First-principles data

Compound  Space group  Case  Theory  Remark  Result
ordered Ge0.25Si0.75O2  P2/m  +2% biaxial (010) strain at constant perpendicular cell length  GGA-PBEsol  -  mh* (harmonic average over directions) 1.306 m_0; E(ε) − E(0) 10.82 meV/atom; average in-plane stress (tensile positive) 9.856 GPa
Cu2AlGaO4  P-3m1  -3% biaxial (0001) strain at constant perpendicular cell length  WC  doubtful  mh* (harmonic average over directions) 1.934 m_0
GeSb2S2Te2  R3m  -  LDA  -  mh* (harmonic average over directions) 0.384 m_0
K2Zn6O7  P42/mnm  -  r²SCAN  doubtful: the cells may differ in a second way, such as a distortion that only some of them made, so their differences needn't come from the stated change  mh* (harmonic average over directions) 1.398 m_0
γ-phosphorus(V) nitride  Imm2  +2.4% biaxial (001) strain at constant perpendicular cell length  GGA-PBEsol  -  mh* (harmonic average over directions) 0.939 m_0; E(ε) − E(0) 17.50 meV/atom; average in-plane stress (tensile positive) 12.29 GPa
Li2SnTeO6  R3  -  GGA-PBEsol  -  mh* (harmonic average over directions) 2.360 m_0
W3MoS2Se6  P3m1  -0.8% biaxial strain in the (0001) plane  LDA  -  mh* (harmonic average over directions) 1.036 m_0
Al8Se5S3  Pm  +0.8% biaxial strain in the (001) plane  GLLB-SC  -  mh* (harmonic average over directions) 0.562 m_0